Computed values

rutile SnO2 (P42/mnm), vacancy of Sn, net spin 1 μB at charge -3 and 0 μB at charge -4 by DD-r2SCAN (remark: an unsure charge correction; such values missed their lab check) => vertical photoionization energy (electron release from charge -4) 2.11 eV, vertical emission energy if radiative (hole capture at charge -4) 1.88 eV
HfZrO<sub>4</sub> (HZO) (Pc, monoclinic), S on the O site (SO), O site, CN = 2 Hf + 2 Zr, ⟨d⟩ = 2.19 Å, M = 1 μB (q = +5) and 0 μB (q = +4), metastable geometry for q = +4 by HISS (remark: it has rearranged away from the named sites; one charge is never the lowest (negative U); an unsure charge correction; a lower structure may be missing; the host also self-traps holes; such values missed their lab check) => vertical photoionization energy (hole release from charge +5) 3.96 eV
GaN (gallium nitride), complex formed by P on the N site and a F interstitial (P<sub>N</sub>–F<sub>i</sub>), total magnetization (μB): 0 for q = +3, 1 for q = +2, metastable minimum for q = +2 by r2SCAN (remark: it has rearranged away from the named sites; one charge is never the lowest (negative U); such energies were too low in their lab check) => vertical photoionization energy (electron release from charge +2) 1.68 eV, vertical emission energy if radiative (hole capture at charge +2) 0.68 eV
cubic Y2O3 (Ia-3), Zn on Y's site, on the Y site with 6 O neighbours at a mean 2.28 Å, net spin 1 μB at charge -2 and 0 μB at charge -3 by DD-r2SCAN (remark: it has rearranged away from the named sites; one charge is never the lowest (negative U); such values missed their lab check) => vertical photoionization energy (electron release from charge -3) 2.35 eV
baddeleyite-type hafnium oxide, complex formed by W on the Hf site and a vacant Hf site (WHf–VHf), total magnetization (μB): 1 for q = +1, 0 for q = 0, metastable minimum for q = 0 by r2SCAN (remark: one charge is never the lowest (negative U); the host also self-traps holes; such energies were too low in their lab check) => vertical photoionization energy (hole release from charge +1) 2.47 eV
monoclinic gallium oxide, P on the O site (PO), at the O site with 3 Ga neighbors (average distance 1.87 Å), spin moment 1 μB in the +2 charge state and 0 μB in the +1 charge state, with the +2 charge state in a metastable structure by r2SCAN (remark: one charge is never the lowest (negative U); the host also self-traps holes; such energies were too low in their lab check) => vertical photoionization energy (hole release from charge +2) 1.36 eV
beta-Si3N4 (P63/m), O on N's site next to interstitial H, on the N site with 3 Si neighbours at a mean 1.73 Å, net spin 1 μB at charge -1 and 0 μB at charge -2, in a metastable form at charge -2 by HISS (remark: one charge is never the lowest (negative U); a lower electronic state was found; the pair isn't bound at some charges; such values missed their lab check) => vertical photoionization energy (electron release from charge -2) 2.78 eV, vertical emission energy if radiative (hole capture at charge -2) 3.84 eV
baddeleyite (zirconia), N on the O site (NO), at the O site with 3 Zr neighbors (average distance 2.09 Å), spin moment 0 μB in the +3 charge state and 1 μB in the +2 charge state, with the +3 charge state in a metastable structure by HSE06 (remark: one charge is never the lowest (negative U); a lower electronic state was found; the host also self-traps holes; such energies were too low in their lab check) => vertical photoionization energy (hole release from charge +3) 2.14 eV
hexagonal lanthanum oxide (P-3m1, trigonal), Ti on the La site (TiLa), total magnetization (μB): 1 for q = 0, 0 for q = -1, metastable minimum for q = 0 by DD-r2SCAN (remark: the spin is unsure; a lower electronic state was found; such values missed their lab check) => vertical photoionization energy (electron release from charge -1) 2.08 eV
wurtzite beryllium oxide (P6<sub>3</sub>mc, hexagonal), vacant O site (VO), total magnetic moment 1 μB for q = -1 and 0 μB for q = -2 by HSE06 (remark: one charge is never the lowest (negative U); such energies were too low in their lab check) => vertical photoionization energy (electron release from charge -2) 3.21 eV, vertical emission energy if radiative (hole capture at charge -2) 6.35 eV
ZnO (zinc oxide), complex formed by In on the Zn site and a H interstitial (In<sub>Zn</sub>–H<sub>i</sub>), total magnetization (μB): 1 for q = +1, 0 for q = 0, metastable minimum for q = 0 by HSE06 (remark: one charge is never the lowest (negative U); the pair isn't bound at some charges; such energies were too low in their lab check) => vertical photoionization energy (electron release from charge 0) 0.89 eV, vertical emission energy if radiative (hole capture at charge 0) 1.65 eV
HfSiO4 (I41/amd), Sb on Hf's site, net spin 0 μB at charge -3 and 1 μB at charge -4 by DD-r2SCAN (remark: one charge is never the lowest (negative U); such values missed their lab check) => vertical photoionization energy (electron release from charge -4) 2.75 eV, vertical emission energy if radiative (hole capture at charge -4) 5.83 eV